1. LiHfAu (space group P4/nmm): r2SCAN meta-GGA Re εr at 633 nm wavelength 3.9, ε2 at 633 nm 22
2. CeMgSi₂ (space group I4₁/amd): r2SCAN meta-GGA 5d-projected electron count per Ce site in the occupied bands 2.4, DOS-weighted average of E − EF over occupied Ce 5d states -2.53 eV, 4f-projected electron count per Ce site in the occupied bands 1.2, DOS-weighted average of E − EF over occupied Ce 4f states -0.41 eV, 3p-projected electron count per Si site in the occupied bands 3.1, DOS-weighted average of E − EF over occupied Si 3p states -3.32 eV
3. YRh₆Si₄ (space group P6̄m2): r2SCAN meta-GGA reflectance at 450 nm 49 %, reflectance at 550 nm 52 %, reflectance at 633 nm 54 %, reflectance at 650 nm 54 %
4. HfPd2Au4 (space group C2/m): r2SCAN meta-GGA interband part of Im ε(ω) at a photon energy of 3 eV 17, interband part of Im ε(ω) at a photon energy of 5 eV 6.3
5. MnInTiTe₃ (space group P2₁/m): r2SCAN+rVV10 3d-projected electron count per Mn site in the occupied bands 5.5, occupied Mn 3d band center relative to the valence band maximum -3.26 eV, 5s-projected electron count per In site in the occupied bands 1.8, occupied In 5s band center relative to the valence band maximum -3.76 eV, 5p-projected electron count per In site in the occupied bands 1.2, 3d-projected electron count per Ti site in the occupied bands 2.8
6. C10H32CoN6O16S2 (space group P-1): r2SCAN+U+rVV10 me* at 20° from the (010) plane normal 3.1 m_e, electron effective mass along a direction 19° from [100] 21 m_e
7. ScMgHf (space group P4/nmm): r2SCAN meta-GGA EFG tensor eigenvalue Vzz for Sc 0.48 ×10²¹ V/m², scandium electric field gradient (EFG) asymmetry parameter 0.00, absolute value of the nuclear quadrupole coupling constant of scandium 2.57 MHz, highest nuclear quadrupole resonance frequency of scandium 0.552 MHz, EFG tensor eigenvalue Vzz for Mg 0.01 ×10²¹ V/m², EFG tensor eigenvalue Vzz for Hf 3.09 ×10²¹ V/m²
8. Sr₂PdTiO₆ (space group P2₁/c): r2SCAN meta-GGA energy separation between the two highest valence bands 0.00 eV
9. Pt₃In₂Si (space group Cmcm): r2SCAN meta-GGA Re εr at 633 nm wavelength -3.7, ε2 at 633 nm 15
10. TlAgMgSe₂ (space group Cmme): r2SCAN+SOC Eg (r2SCAN+SOC) 1.33 eV
11. YMg5Pt (space group Cmcm): r2SCAN meta-GGA theoretical SOC-corrected band gap 0.00 eV
12. In₂AsP (space group I4̄2d): r2SCAN+rVV10 energy separation between the two highest valence bands 0.00 eV
13. Nb₂NiRuSn₂ (space group I4̄2d): r2SCAN meta-GGA modulus of rigidity 73.7 GPa, Young's modulus E 192 GPa, transverse contraction ratio 0.30, mass density 8.62 g/cm3, K 163 GPa, universal anisotropic index 0.02
14. CsV₃O₆(SeO₃)₂ (space group P6₃): r2SCAN meta-GGA electron effective mass 9.30 m_e
15. Ba₄Bi₃SbO₁₂ (space group C2/m): r2SCAN meta-GGA minimum Sb–O interatomic distance 2.00 angstrom, minimum Bi–O interatomic distance 2.12 angstrom, minimum Ba–O interatomic distance 2.70 angstrom
16. ZnCoGeO4 (space group P4122): r2SCAN+U electron effective mass 0.33 m_e